Ga3AlPAs3 in R3m, +2.4% biaxial strain in the (11-20) plane, other dimensions held; DFT (PBEsol) (remark: without LO-TO splitting); ω_max(Γ): 354 cm^-1